NdGeTaO6 (P312); r2SCAN (remark: 4f moments left out); magnetic moment 0.00 μB/atom
ThHfO4 (P2/c); r2SCAN; static dielectric constant 19.5
Y2CO (I41/amd); r2SCAN; volume 15.2 Å³/atom
BeGaPTe (R3m); r2SCAN+rVV10; bulk modulus 73 GPa
CaHg2Cd3F12 (Pmm2); r2SCAN+rVV10; shear modulus 32 GPa; Young's modulus 87 GPa
SrSO4 (P21/c), carriers: electrons; HSE06; least vertical distance from the electrons' band to the next, near its edge, in HSE06, up to 5 eV 1.17 eV
(H3O)3Cd3(HCl)3I6ClF2 (Cm); r2SCAN+rVV10; volume 19.5 Å³/atom
phase II CsNO3(01-12) surface; r2SCAN+rVV10; surface energy 0.30 J/m2
AlSi2C2N(100) surface (Pmn21); r2SCAN; surface energy 2.94 J/m2
C49-TiSi2; RPBE (remark: −0.72 eV on another face); adsorption energy of O by RPBE -1.06 eV
Na2PdPtCuAg(100) surface (P-1); RPBE (remark: relaxed again to a volume 8% larger than its try's); adsorption energy of H by RPBE -0.44 eV; adsorption energy of OH by RPBE -0.10 eV; adsorption energy of H less that of OH by RPBE -0.34 eV
inverse spinel CuFe2O4 (Imma); r2SCAN; density 5.42 g/cm³; energy above competing phases 28 meV/atom; cohesive energy 4.91 eV/atom [measured: CuFe2O4 (spinel, I41/amd): density 5.35 g/cm³ (slow-cooled)]
Ni2Pd6CuAu3Al6 (Cm); r2SCAN; magnetic moment 0.00 μB/atom
Sr2LaSbS2 (P-3m1); HSE06; calculated band gap 0.00 eV
NiCu2In5Sn (P3m1), (0001) surface, slab: large; r2SCAN; adsorption energy of H by r2SCAN 0.04 eV; adsorption energy of CO by r2SCAN -0.56 eV; adsorption energy of H less that of CO by r2SCAN 0.59 eV
UVO3(AsO4)(SeO4) (P-1); r2SCAN; electronic permittivity by r2SCAN 3.38
Cs5RbPtTe2(102) surface (Amm2); r2SCAN+rVV10; surface energy 0.30 J/m2
B2 IrAl; r2SCAN; density 13.58 g/cm³; energy above competing phases -130 meV/atom; cohesive energy 6.39 eV/atom; states at Fermi level 0.18 per eV per atom [measured: density 13.709 g/cm³ (X-ray)]
ZrI2 (P63/mmc); rev-vdW-DF2; magnetic moment 0.00 μB/atom
As2Te3 (P21/c); r2SCAN+rVV10; magnetic moment 0.00 μB/atom
Os2Te3Se (P21); r2SCAN+rVV10; bulk modulus 149 GPa
Pr3SbSe3 (C2); r2SCAN+rVV10; shear modulus 39 GPa; Young's modulus 97 GPa
TaSi2P2SeS(001) surface (Pnma); r2SCAN; surface energy 0.95 J/m2
Ba2Cu2ThSe5 (C2/m); r2SCAN; volume 26.9 Å³/atom
Al4V2O9 (P-3c1), (11-22) surface; r2SCAN; surface energy 1.77 J/m2
AgCuZnSiS4 (I-4); HSE06; calculated least direct gap 2.87 eV; calculated band gap with spin-orbit coupling 2.86 eV; density 4.16 g/cm³; energy above competing phases 0 meV/atom
LiSrOF(101) surface (Pnma); r2SCAN; surface energy 0.63 J/m2
HfTi2Ga (Cmcm); r2SCAN; density 8.14 g/cm³; energy above competing phases 70 meV/atom; cohesive energy 4.95 eV/atom; states at Fermi level 0.46 per eV per atom
Mg15InSn15BP32 (P1); r2SCANh; calculated band gap 1.83 eV
LiMgSbO4 (I-42d); r2SCAN; calculated band gap 3.44 eV
NaGeS2 (P-1); HSE06; calculated least direct gap 2.88 eV; density 2.62 g/cm³
ordered Ba0.5Sr1.5Hf0.5Ti0.5O4(001) surface (Amm2); r2SCAN; surface energy 0.73 J/m2